First-principles data

formula, space group, theory, computed least direct gap [eV], computed band gap with spin-orbit coupling [eV], expt.
ZnO, I4cm, HSE, 2.66, 2.65, "ZnO (P63mc): band gap 3.3 eV (298 K); ZnO (hexagonal, P63mc): band gap 3.3 eV"